Computed values

Formula & Space group & System & Functional & Remark & Result \\
\hline
InP & F-43m & ordered alloy with C on 1 of 8 P sites, neutral In8P7C cell of symmetry F-43m, in tension along [111], other stresses relaxed & r2SCAN & - & true tensile stress (at 1% tensile strain) 1.00 GPa; true tensile stress (at 2.5% tensile strain) 2.50 GPa; true tensile stress (at 5% tensile strain) 4.97 GPa; true tensile stress (at 7.5% tensile strain) 7.41 GPa; true tensile stress (at 10% tensile strain) 9.67 GPa; true tensile stress (at 12.5% tensile strain) 11.5 GPa \\
cubic germanium & Fd-3m & in uniaxial strain normal to (110), lateral lattice held & r2SCAN & - & true tensile stress (at 1.2% tensile strain) 1.76 GPa; true tensile stress (at 3% tensile strain) 4.12 GPa; true tensile stress (at 6% tensile strain) 7.46 GPa; true tensile stress (at 9% tensile strain) 9.98 GPa; true tensile stress (at 12% tensile strain) 12.0 GPa; true tensile stress (at 15% tensile strain) 13.4 GPa \\
cubic gallium arsenide & F-43m & in uniaxial strain normal to (111), lateral lattice held & PBEsol & - & true tensile stress (at 1.2% tensile strain) 1.67 GPa; true tensile stress (at 3% tensile strain) 3.97 GPa; true tensile stress (at 6% tensile strain) 7.31 GPa; true tensile stress (at 9% tensile strain) 9.92 GPa; true tensile stress (at 12% tensile strain) 11.7 GPa \\
gallium nitride & P6_3mc & periodically ordered alloy containing 1 Be_Ga per 8 Ga lattice sites, wurtzite structure, neutral Ga7BeN8 cell of symmetry P3m1, in tension along [0001], other stresses relaxed & PBEsol & - & true tensile stress (at 10.3% tensile strain) 27.7 GPa; true tensile stress (at 10.6% tensile strain) 27.3 GPa; true tensile stress (at 10.9% tensile strain) 26.6 GPa; true tensile stress (at 11.2% tensile strain) 24.4 GPa; true tensile stress (at 12.5% tensile strain) 25.6 GPa \\
trigonal silica & P3_121 & α-quartz structure, in tension along [2-1-10], other stresses relaxed & RPBE & - & true tensile stress (at 6.2% tensile strain) 7.49 GPa; true tensile stress (at 7.5% tensile strain) 9.24 GPa; true tensile stress (at 10% tensile strain) 12.8 GPa; true tensile stress (at 12.5% tensile strain) 16.4 GPa; true tensile stress (at 15% tensile strain) 20.0 GPa; true tensile stress (at 17.5% tensile strain) 23.8 GPa \\
cubic purple plague & Fm-3m & fluorite-type structure, in tension along [100], other stresses relaxed & r2SCAN & past the first instability in r2SCAN & true tensile stress (at 32.5% tensile strain) 20.8 GPa; true tensile stress (at 35% tensile strain) 21.1 GPa; true tensile stress (at 37.5% tensile strain) 20.9 GPa; true tensile stress (at 40% tensile strain) 20.6 GPa \\
orthorhombic titanium disilicide & Fddd & C54 structure, axes b < a < c, in tension along [001], other stresses relaxed & RPBE & past the first instability in r2SCAN & true tensile stress (at 25% tensile strain) 27.4 GPa \\
rhombohedral aluminum oxide & R-3c & corundum-type structure, in tension along [10-10], other stresses relaxed & PBEsol & - & true tensile stress (at 12.1% tensile strain) 28.2 GPa; true tensile stress (at 12.5% tensile strain) 28.0 GPa; true tensile stress (at 13.1% tensile strain) 27.4 GPa; true tensile stress (at 13.8% tensile strain) 27.1 GPa; true tensile stress (at 15% tensile strain) 25.8 GPa \\
C & Fd-3m & in uniaxial strain normal to (111), lateral lattice held & PBEsol & - & true tensile stress (at 1.2% tensile strain) 14.0 GPa; true tensile stress (at 3% tensile strain) 33.0 GPa; true tensile stress (at 6% tensile strain) 58.9 GPa; true tensile stress (at 9% tensile strain) 77.4 GPa; true tensile stress (at 12% tensile strain) 87.7 GPa; true tensile stress (at 13.1% tensile strain) 88.4 GPa \\
orthorhombic nickel monosilicide & Pnma & MnP-type structure, axes b < a < c, in tension along [100], other stresses relaxed & PBEsol & not well converged with the k-mesh, so an early peak may not be real & true tensile stress (at 27.5% tensile strain) 18.2 GPa \\
cubic molybdenum & Im-3m & in tension along [110], other stresses relaxed & RPBE & past the first instability in r2SCAN & true tensile stress (at 37.5% tensile strain) 38.3 GPa \\
cubic tantalum nitride & Fm-3m & in tension along [111], other stresses relaxed & r2SCAN & in r2SCAN the structure is unstable, or nearly so, even before it's strained & true tensile stress (at 60% tensile strain) 101.6 GPa \\
NiAl & Pm-3m & under a constant hydrostatic tension of 2 GPa, in tension along [111], other stresses relaxed, stress and strain counted from the hydrostatic state & RPBE & - & true tensile stress (at 1% tensile strain) 2.40 GPa; true tensile stress (at 2.5% tensile strain) 5.55 GPa; true tensile stress (at 5% tensile strain) 9.91 GPa; true tensile stress (at 7.5% tensile strain) 13.2 GPa; true tensile stress (at 10% tensile strain) 15.6 GPa \\
Ru & P63/mmc & under a constant hydrostatic tension of 2 GPa, in tension along [0001], other stresses relaxed, stress and strain counted from the hydrostatic state & r2SCAN & - & true tensile stress (at 1% tensile strain) 5.63 GPa; true tensile stress (at 2.5% tensile strain) 13.6 GPa; true tensile stress (at 5% tensile strain) 25.3 GPa \\
cubic aluminum & Fm-3m & under a constant hydrostatic pressure of 8 GPa, in tension along [111], other stresses relaxed, stress and strain counted from the hydrostatic state & RPBE & past the first instability in r2SCAN & true tensile stress (at 20% tensile strain) 15.8 GPa; true tensile stress (at 22.5% tensile strain) 16.5 GPa; true tensile stress (at 25% tensile strain) 17.1 GPa; true tensile stress (at 27.5% tensile strain) 17.5 GPa; true tensile stress (at 30% tensile strain) 17.8 GPa; true tensile stress (at 32.5% tensile strain) 17.9 GPa \\
cubic gallium phosphide & F-43m & in tension along [110], other stresses relaxed & RPBE & - & true tensile stress (at 15% tensile strain) 12.2 GPa; true tensile stress (at 17.5% tensile strain) 13.1 GPa; true tensile stress (at 20% tensile strain) 13.8 GPa; true tensile stress (at 22.5% tensile strain) 14.2 GPa; true tensile stress (at 25% tensile strain) 14.4 GPa; true tensile stress (at 27.5% tensile strain) 14.3 GPa \\
cubic aluminum arsenide & F-43m & in tension along [100], other stresses relaxed & PBEsol & - & true tensile stress (at 15% tensile strain) 13.2 GPa; true tensile stress (at 17.5% tensile strain) 15.4 GPa; true tensile stress (at 20% tensile strain) 17.5 GPa; true tensile stress (at 22.5% tensile strain) 19.4 GPa; true tensile stress (at 25% tensile strain) 20.8 GPa; true tensile stress (at 27.5% tensile strain) 21.8 GPa \\
AlN & P63mc & ordered alloy with Sb on 1 of 8 N sites, wurtzite structure, neutral Al8N7Sb cell of symmetry P3m1, in tension along [0001], other stresses relaxed & RPBE & - & true tensile stress (at 1% tensile strain) 2.83 GPa; true tensile stress (at 2.5% tensile strain) 6.88 GPa; true tensile stress (at 5% tensile strain) 12.8 GPa; true tensile stress (at 6.2% tensile strain) 15.3 GPa; true tensile stress (at 7.5% tensile strain) 17.3 GPa; true tensile stress (at 8.8% tensile strain) 18.4 GPa \\
cubic silicon & Fd-3m & in uniaxial strain normal to (111), lateral lattice held & r2SCAN & - & true tensile stress (at 1.2% tensile strain) 2.44 GPa; true tensile stress (at 3% tensile strain) 5.86 GPa; true tensile stress (at 6% tensile strain) 10.9 GPa; true tensile stress (at 9% tensile strain) 15.0 GPa; true tensile stress (at 12% tensile strain) 18.2 GPa; true tensile stress (at 15% tensile strain) 20.2 GPa \\
NbN & Fm-3m & in tension along [110], other stresses relaxed & RPBE & in r2SCAN the structure is unstable, or nearly so, even before it's strained & true tensile stress (at 10% tensile strain) 10.2 GPa \\
cubic ruthenium aluminide & Pm-3m & in uniaxial strain normal to (111), lateral lattice held & r2SCAN & run without spin, though a magnetic state lies lower at the highest stress & true tensile stress (at 1.2% tensile strain) 4.56 GPa; true tensile stress (at 3% tensile strain) 10.5 GPa; true tensile stress (at 6% tensile strain) 18.4 GPa; true tensile stress (at 9% tensile strain) 24.1 GPa; true tensile stress (at 12% tensile strain) 28.2 GPa; true tensile stress (at 15% tensile strain) 30.9 GPa \\
cubic rhodium metal & Fm-3m & in uniaxial strain normal to (100), lateral lattice held & PBEsol & - & true tensile stress (at 1.2% tensile strain) 5.47 GPa; true tensile stress (at 3% tensile strain) 12.9 GPa; true tensile stress (at 6% tensile strain) 23.2 GPa; true tensile stress (at 9% tensile strain) 31.3 GPa \\
tetragonal BTO & P4mm & tetragonal perovskite structure, in tension along [110], other stresses relaxed & r2SCAN & in r2SCAN the structure is unstable, or nearly so, even before it's strained & true tensile stress (at 15% tensile strain) 31.4 GPa; true tensile stress (at 17.5% tensile strain) 35.0 GPa; true tensile stress (at 20% tensile strain) 38.1 GPa; true tensile stress (at 22.5% tensile strain) 40.9 GPa; true tensile stress (at 25% tensile strain) 43.2 GPa; true tensile stress (at 27.5% tensile strain) 45.3 GPa \\
cubic STO & Pm-3m & cubic perovskite structure, in tension along [110], other stresses relaxed & RPBE & in r2SCAN the structure is unstable, or nearly so, even before it's strained & true tensile stress (at 15% tensile strain) 29.0 GPa; true tensile stress (at 17.5% tensile strain) 32.4 GPa; true tensile stress (at 20% tensile strain) 35.3 GPa; true tensile stress (at 22.5% tensile strain) 37.9 GPa; true tensile stress (at 25% tensile strain) 40.1 GPa; true tensile stress (at 27.5% tensile strain) 42.0 GPa \\
cubic ruthenium monosilicide & Pm-3m & in tension along [111], other stresses relaxed & RPBE & - & true tensile stress (at 1% tensile strain) 1.78 GPa; true tensile stress (at 2.5% tensile strain) 4.42 GPa; true tensile stress (at 5% tensile strain) 8.34 GPa; true tensile stress (at 7.5% tensile strain) 11.6 GPa \\
hexagonal tungsten carbide & P-6m2 & WC-type structure, in tension along [2-1-10], other stresses relaxed & PBEsol & - & true tensile stress (at 30% tensile strain) 60.3 GPa \\
Ta & Im-3m & in tension along [221], other stresses relaxed & RPBE & - & true tensile stress (at 15% tensile strain) 16.3 GPa; true tensile stress (at 17.5% tensile strain) 18.3 GPa; true tensile stress (at 20% tensile strain) 20.3 GPa \\
hexagonal titanium & P6_3/mmc & in tension along [0001], other stresses relaxed & RPBE & in r2SCAN the structure is unstable, or nearly so, even before it's strained; sensitive to the electronic smearing & true tensile stress (at 1% tensile strain) 1.42 GPa; true tensile stress (at 2.5% tensile strain) 3.45 GPa; true tensile stress (at 5% tensile strain) 6.64 GPa; true tensile stress (at 7.5% tensile strain) 9.65 GPa; true tensile stress (at 10% tensile strain) 12.0 GPa; true tensile stress (at 12.5% tensile strain) 13.5 GPa \\
CoSi2 & Fm-3m & fluorite-type structure, in tension along [221], other stresses relaxed & PBEsol & - & true tensile stress (at 12.5% tensile strain) 18.3 GPa; true tensile stress (at 15% tensile strain) 22.5 GPa; true tensile stress (at 17.5% tensile strain) 26.1 GPa; true tensile stress (at 20% tensile strain) 28.8 GPa; true tensile stress (at 22.5% tensile strain) 30.6 GPa; true tensile stress (at 25% tensile strain) 31.4 GPa \\
IrO2 & P42/mnm & rutile-type structure, in tension along [100], other stresses relaxed & r2SCAN & run without spin, though a magnetic state lies lower at the highest stress & true tensile stress (at 30% tensile strain) 53.9 GPa; true tensile stress (at 32.5% tensile strain) 54.3 GPa; true tensile stress (at 35% tensile strain) 53.6 GPa; true tensile stress (at 37.5% tensile strain) 49.5 GPa \\
PtAl2 & Fm-3m & fluorite-type structure, in tension along [100], other stresses relaxed & PBEsol & past the first instability in r2SCAN & true tensile stress (at 25% tensile strain) 20.6 GPa; true tensile stress (at 27.5% tensile strain) 22.9 GPa; true tensile stress (at 30% tensile strain) 25.2 GPa; true tensile stress (at 32.5% tensile strain) 27.7 GPa; true tensile stress (at 35% tensile strain) 30.1 GPa; true tensile stress (at 37.5% tensile strain) 32.1 GPa \\
tetragonal indium & I4/mmm & body-centred tetragonal structure, in tension along [001], other stresses relaxed & PBEsol & in r2SCAN the structure is unstable, or nearly so, even before it's strained & true tensile stress (at 15% tensile strain) 3.15 GPa; true tensile stress (at 17.5% tensile strain) 3.64 GPa; true tensile stress (at 20% tensile strain) 4.07 GPa; true tensile stress (at 22.5% tensile strain) 4.45 GPa; true tensile stress (at 25% tensile strain) 4.80 GPa; true tensile stress (at 27.5% tensile strain) 5.09 GPa \\